1. Cs2SrMnI4Br2 in I4/mmm: HSE06 theoretical energy gap 4.07 eV
2. Zr2TaSi2 in P4/mbm: mBEEF density of electronic states g(E) within roughly 0.2 eV on either side of the Fermi level 0.374 states/eV per atom
3. GeBi2SeTe3 in R3m, (11-20)-plane biaxial strain: +3.6%, cell clamped out of plane: rVV10 (remark: without LO-TO splitting) ω_max(Γ) 160 cm-1
4. NiCr2SnO6 in R3: HISS theoretical energy gap 5.56 eV
5. Y2Fe4Si3Ge in Amm2: PBEsol volume per atom 14.7 Å³/atom
6. MgCd3STe3 in R3m: HSE06 volume per atom 32.3 Å³/atom
7. SrCu2O2 in I4_1/amd, +0.5% (001) biaxial strain: HSE06 theoretical energy gap 3.25 eV [lab value: unstrained SrCu2O2 (tetragonal, I41/amd): optical gap 3.3 eV (direct, approximate)]
8. Ca4Sn2Se7S in Pm: r2SCAN E_form -1.49 eV/atom
9. MgZnSi2Sb4 in I-4: N12 E_form 0.08 eV/atom
10. GaAl3N3As in Cm, at 2 GPa: rVV10 density of electronic states g(E) within roughly 0.2 eV on either side of the Fermi level 0.083 states/eV per atom
11. NiCu2 in I4/mmm: optPBE-vdW volume per atom 11.7 Å³/atom
12. Al4Sn2TeS in I-4: r2SCAN theoretical energy gap 1.16 eV